Within vdW-DF3-opt2, In2AlPAs2 in Cm is found to have a computed band gap of 0.4 eV.

Within DFT-PBEsol, tetragonal Br2 Cs1 F4 Rb1 Te1 in No. 119 is found to have a computed band gap of 2.5 eV.

cubic Ge1 Mn1 Rh1 Ti1 in No. 216 (+1.6% (001) biaxial strain, out-of-plane dimension fixed) was studied in TASK, where its computed band gap equals 0.3 eV.

Within DFT-HSE06, cubic Ni1 Sb1 Y1 in No. 216 is found to have a computed band gap of 0.5 eV.

Ga5As4Sb in I-4 (on the lattice of In5As4Sb) was studied in MS0, where its computed band gap equals 0.0 eV.

CsRb3Sr2Ca2As4 in Fmm2 was studied in r²SCAN0, where its computed band gap equals 2.6 eV.

Within PBEsol0, alpha-tin selenide (under uniaxial strain of +1.6% in the [100] direction) is found to have a computed band gap of 1.6 eV. In experiments on unstrained SnSe (Pnma), the band gap is 0.9 eV (indirect).

α-zirconium in No. 194 (strained +1.5% in shear between [11-20] and [0001]) was studied in DFT-HSE06, where its computed band gap equals 0.0 eV. As measured, unstrained Zr (hexagonal, P63/mmc) has a band gap of 0 eV (a metal, no gap).

Within GW (G0W0 from r²SCAN), monoclinic lead metaniobate (PbNb2O6) in No. 12 is found to have a computed band gap of 4.1 eV.

orthorhombic Mg1 N1 O1 Y1 in No. 26 was studied in DFT-r2SCAN, where its computed band gap equals 2.0 eV.

Within DD-RSH-CAM, FrICl2 in R-3m is found to have a computed band gap of 4.8 eV.

Within DFT-HSE06, monoclinic Ag1 Au1 Zn8 in No. 10 is found to have a computed band gap of 0.0 eV.